Calculated properties

| Compound | Space group | Case | Method | Remark | Result |
|---|---|---|---|---|---|
| Mo(C6H6)* dissociation into Mo* and C6H6* on O-precovered Mo(321) (16.2 O/nm²) | - | slab area 1.11 × 10⁻¹⁴ cm² per cell | rev-vdW-DF2 | this method puts whole depositions too far uphill; an adsorbed state may be short-lived | energy of reaction with all species adsorbed separately 1.92 eV |
| reaction Al(CH3)2(Cp)* → Al(CH3)2* + (Cp)* on Al/Cu-terminated η2-CuAl(001) (axes b < c < a) | - | - | r2SCAN+rVV10//rev-vdW-DF2 | the same calculation in rev-vdW-DF2 missed its lab check | energy barrier for the surface reaction from the adsorbed initial state 0.23 eV; TS energy vs. gas-phase reactant -1.46 eV |
| gas-phase electron-impact dissociative ionization SeH(NiPr2) + e⁻ → NiPr2⁺ (rearranged) + SeH + 2e⁻ | - | - | ωB97M-V//ωB97X-D3(BJ) | not checked against measurements | thermodynamic threshold (T = 0 K) 6.49 eV |
| amorphous oxide with a metal composition of In:Ga:Zn = 2:3:1 | - | Zn atom (bonded to 4 O; 2.13 Å from the defect) at an O vacancy holding one H (charge +1; as H on metal; the missing O was bonded to 1 In, 2 Ga and 1 Zn; nearest metals Ga at 2.0 Å, Zn at 2.1 Å, In at 2.3 Å, Ga at 2.4 Å and Ga at 3.4 Å) | r²SCAN | such values missed their lab check; a learned potential made the glass; includes a lasting rearrangement of the glass | C_Q (e²qQ/h) of ⁶⁷Zn 21.4 MHz; electric field gradient asymmetry parameter 0.63 |
| H-covered GaN(000-1) | - | reaction InCH3(g) + H* → InH(CH3)* (insertion in a surface bond) at a surface N atom, H on three top atoms in four, 1.05 nm² cell | transition-state theory on ωB97M-V//r2SCAN+rVV10 | not checked against measurements | log10 of the gas-surface reaction rate in s⁻¹ per free site at a reactant gas pressure of 1 Torr and 700 °C -0.4; log10 of the gas-surface reaction rate in s⁻¹ per free site at a reactant gas pressure of 1 Torr and 900 °C 0.2; log10 of the gas-surface reaction rate in s⁻¹ per free site at a reactant gas pressure of 1 Torr and 1100 °C 0.6; base-10 logarithm of the rate constant (s⁻¹) at 700 °C, with the adsorbed state as the initial state 4.6; base-10 logarithm of the rate constant (s⁻¹) at 900 °C, with the adsorbed state as the initial state 6.1; base-10 logarithm of the rate constant (s⁻¹) at 1100 °C, with the adsorbed state as the initial state 7.2 |
| isolated Cu adatom at a close-packed step edge of Nb(110) | - | - | transition-state theory on RPBE with PBEsol's prefactor | the same calculation in r2SCAN+rVV10 missed its lab check on barriers; the slab's magnetism may be an artefact | Γ_hop per path on the terrace at 25 °C 7.3e+07 s⁻¹; Γ_hop per path on the terrace at 100 °C 5.2e+08 s⁻¹; Γ_hop per path on the terrace at 250 °C 4.9e+09 s⁻¹; Γ_hop per path on the terrace at 400 °C 1.7e+10 s⁻¹ |
| ZrSi2 | Cmcm | Co migration by the interstitial mechanism, axes c < a < b | RPBE on r2SCAN geometries | not checked against measurements | migration energy along [001] 3.46 eV; upper-bound migration barrier for diffusion in the (010) plane 3.49 eV; Em (3D), upper bound 4.70 eV; highest saddle-point energy along the Co diffusion path relative to bulk Co 2.22 eV |
| the reaction SiH3CH3* → CH3* + SiH3* on Ni-terminated δ-Ni2Si(100) (axes b < a < c) precovered with 5.7 Cl per nm² | - | 1.05 nm² cell | optB88-vdW//rev-vdW-DF2 | the same calculation in rev-vdW-DF2 missed its lab check on clean surfaces' barriers; the layer rearranges into a higher form than its reference, and a lower one may exist; the barrier may be too low, as DFT didn't follow the whole path; the clean surface's value is doubtful | difference in gas-referenced transition-state energy between the covered and clean surfaces (covered − clean) 0.57 eV |
| low-cristobalite SiO2 (101) facet terminated by single silanols at 4.9/nm² | - | C atom (bonded to H, 2 C and Sr; one of 10 alike) of intact adsorbed SrCp2, coverage 0.61 × 10¹⁴ cm⁻² | r2SCAN on r2SCAN+rVV10 geometries | - | C Bader charge (ground state) -0.17 e; QTAIM charge of C in the presence of the core hole, including the hole's charge -1.29 e; screening electrons gained by the adsorbate with the core hole (Bader count, which overstates charge transfer) 0.08; max–min spread in initial-state C 1s chemical shifts among like atoms 0.34 eV |
| β-Si3N4(0001) with 6.0 NH2 and 6.0 NH per nm² | - | band of the twist of NH2 bonded to Hf and Si (mixed with the wag of NH2 bonded to Hf and Si; the higher in wavenumber of 2 such; one mode per cell) at the reacting site before the step N-HfCl2(NH2)* + NH3 → N-HfCl(NH2)2* + HCl (earlier: HfCl4 binds at N-H and loses Cl as HCl, then NH3 replaces the grafted group's Cl with NH2, releasing HCl), 1.5 nm² cell | r2SCAN+rVV10 | - | relative contribution of the named vibration to the band 68 % |
| pristine (100) facet of TiN | - | one impact of a neutral 5 eV Cl atom, incident along the normal, aimed at a point 0.1 Å from the highest Ti atom, on a line that passes 0.10 Å from Ti 0.2 Å below the top and 0.10 Å from N 2.2 Å below the top, slab at 0 K | PBEsol on r2SCAN geometries | not checked against measurements; one trajectory, not a mean | energy of the relaxed slab containing the Cl, plus the ejecta at rest, minus that of the untouched slab and the free projectile -3.95 eV |
| In-Zn-O in the amorphous phase (In:Zn at. ratio 2:1) | - | O atom (bonded to 3 In and 1 Zn at 2.08 to 2.15 Å), defect-free, melt-quenched sample 4 | HSE06 on r2SCAN geometries | such values missed their lab check; a learned potential made the glass | ¹⁷O NMR quadrupolar coupling parameter C_Q 2.76 MHz |
| thermal Ni(Me-amd)2/Si3H8 ALD process for NiSi on the Ni,Si-terminated (010) face of NiSi, with lattice axes chosen so that b < a < c | - | doses: 10 Pa for 2 s then 100 Pa for 10 s, with 5 s purges, Me-amd: N,N'-dimethylacetamidinate | a mean-field microkinetic model on optB88-vdW//rev-vdW-DF2 (worse than guessing on published processes) | this model missed its lab check; growth from the precursor alone may be false; the precursor already loosens a ligand as it lands; the model has no sink for the precursor's carbon, so any that stays limits growth; saturation is unsure, as dense layers rebuild the surface; unlimited, CVD-like growth from an endless supply of gas, with solid C favoured; the amount may depend on the film's assumed reach | net per-cycle Ni growth at 200 °C 4.0 atoms/nm²; net per-cycle Si growth at 200 °C 4.0 atoms/nm² |
| (0001) face of wurtzite-structure ZnO after hydroxylation, carrying 5.6 OH bridges per nm² | - | I atom (bonded to Si) of intact adsorbed SiH2I2, coverage 0.92 × 10¹⁴ cm⁻² | PBEsol ΔSCF on r2SCAN+rVV10 geometries | its lab check passed, but had no case like this; the slab has an unscreened polarization field; the slab's own field lowers the top's lines by roughly 0.2 eV against the substrate's; at best metastable, as a reacted form is lower; a bond of the surface opens | I 3d5/2 binding energy (referenced to the vacuum level of the adsorbate-free surface, calibrated to one measured line) 623.34 eV |
| Si2Cl6* → SiCl2SiCl3* + Cl* on tetragonal MoSi2(112), Si-terminated, 2.4 (CH3)3CN nm⁻² precoverage | - | slab area 1.65 × 10⁻¹⁴ cm² per cell | RPBE//rev-vdW-DF2 | the barrier may be too low, as DFT didn't follow the whole path | TS energy vs. gas-phase reactant 1.21 eV |
| Si–N bond cleavage in SiF3-NHSi(NH2)3 (silicon nitride cluster model) via acid hydrolysis with aqueous H3O⁺ | - | 3 extra explicit H2O, [etchant] = 1 M, associative pathway | ωB97M-V/C-PCM//B3LYP-D4 | this method missed its lab check; ωB97M-V's Si-N barriers are far below those from measured etch rates | ΔG‡ at 25 °C (maximum rise in G from the reactants or any prior minimum) 38.8 kJ mol⁻¹; log10 k (Eyring, per bond, k in s⁻¹, 25 °C, 1 M etchant) 6.0 |